Calculated properties

## 2H-aluminum nitride, C incorporated on the N sublattice complexed with S incorporated on the N sublattice (C(N)–S(N)), charge +1, spin 1/2, about Cs symmetry, nucleus: Al with 3 N at 1.85 to 1.86 Å and 1 S at 2.21 Å, 3.15 Å from the atom with the most spin
HSE06 results
remark: the isotropic part lacks core polarization
²⁷Al principal hyperfine constant Aii (smallest in magnitude): 5.40 MHz
principal ²⁷Al hyperfine coupling of second-largest magnitude: 5.64 MHz
principal ²⁷Al hyperfine coupling of largest magnitude: 7.26 MHz